Computed values

ordered Ge0.25Si0.75 in C2/m / hybrid DFT (HSE06) / computed direct band gap: 1.506 eV
Al7Mg in R-3m / DFT (LDA) / atomic volume: 16.6 Å^3/atom
rock-salt HfC in Fm-3m, (001) surface, 9.3 Å film / DFT (PBE) / density of states N(E) averaged over approximately E_F ± 0.2 eV: 0.154 states/eV per atom
Zr2HfSe6 in R-3, freestanding sheet, 2 layers / r2SCAN+D3(BJ) / CBM depth below vacuum: 5.13 eV
ordered CaSe0.5Te0.5 in R3m, Br_Se, 25% Br / HSEsol (remark: doubtful: the k-mesh, or the interpolation on it, may be too coarse) / computed largest gap near E_F: 2.841 eV / net spin magnetic moment per cell: 0.000 Bohr magnetons / maximum spin magnetic moment on a single atom: 0.000 Bohr magnetons
TaNb3P4 in P1, neutral P vacancy (site 1 of 4), 24-atom cell / DFT (PBEsol) / average outward breathing displacement of the defect's nearest neighbours: 0.013 Å / maximum host-atom displacement: 0.043 Å
SnGe3Si8 in C2 / DFT (LDA) (remark: doubtful: it relaxed to a cell whose proportions differ from the given one's by over 8%) / harmonic mean of the directional hole effective masses: 0.163 m_e / formation energy referenced to the I-4m2 phases of GeSi2 and SnSi2: 9.190 meV per atom
TaHfN2 (11-20) surface in P-6m2, 9.0 Å film / DFT (r2SCAN) / surface formation energy: 2.50 J m-2
La2Pd5Au5 in P-3m1, neutral La vacancy, 36-atom cell, from the pure elements / DFT (PBE) / formation energy: 4.28 eV
SnTaSe4 in P-3m1, neutral Cu_i, 24-atom cell / PBE+D3(BJ) / density of states N(E) averaged over approximately E_F ± 0.4 eV: 0.376 states/eV per atom / net spin magnetic moment per cell: 0.002 Bohr magnetons / maximum spin magnetic moment on a single atom: 0.000 Bohr magnetons
InGa4P5 in Imm2, (100) surface, 5.9 Å film / HSE06@PBE / computed bandgap energy: 1.19 eV
ordered Ga0.5Al0.5N (11-20) surface in P3m1, 9.4 Å film / DFT (PBE) (remark: doubtful: it includes the strain energy of another functional's geometry) / surface formation energy: 2.01 J m-2
HfTiO4 in P21/m, (010) surface, 7.3 Å film / LDA+U / CBM depth below vacuum: 4.04 eV
GaAlInBP4 in Pm / DFT (PBE) / lattice constant a: 6.608 Å / unit cell dimension b: 3.804 Å / lattice parameter c: 6.646 Å
CuAl2 (100) surface in C2/m, 4.0 Å film / DFT (PBEsol) / density of states N(E) averaged over approximately E_F ± 0.2 eV: 0.442 states/eV per atom
W2MoN3 in P3m1, Zr substituting for W (site 1 of 4), 6.25% Zr / DFT (PBE) / density of states N(E) averaged over approximately E_F ± 0.4 eV: 0.666 states/eV per atom
NbTaBa3O8 in R3m / DFT (LDA) / computed bandgap energy: 4.43 eV
PbSiC2 in P63mc / DFT (PBE) / heat of formation: 0.84 eV per atom
BiSbSeTe2 in P2/m / r2SCAN+D3(BJ) / heat of formation: -0.27 eV per atom
AlGaO3 in R32, neutral Al_Ga, 40-atom cell / DFT (PBEsol) / average outward breathing displacement of the defect's nearest neighbours: -0.052 Å / maximum host-atom displacement: 0.064 Å
SnGeS2Se2 in C2/m / DFT (LDA) / heat of formation: -0.29 eV per atom
Ga3AlPAs2Sb in P1 / hybrid DFT (HSE06) / computed largest gap near E_F: 1.257 eV / computed energy of the lowest unoccupied state relative to the highest occupied state: 1.257 eV
AlRu2Ta in P4/mmm, Sn_Al, 1 in 8 / DFT (PBE) (remark: doubtful) / density of states N(E) averaged over approximately E_F ± 0.4 eV: 0.342 states/eV per atom
lonsdaleite (carbon), (0001) slab, 12.5 Å film, hydrogen-capped / PBE+D3(BJ) / CBM depth below vacuum: 0.86 eV